Simulation summary

Calculations on Ni3CuO4 (space group C2/m, No. 12) with DFT-r2SCAN yield a magnetization M of 0.00 Bohr magnetons per atom.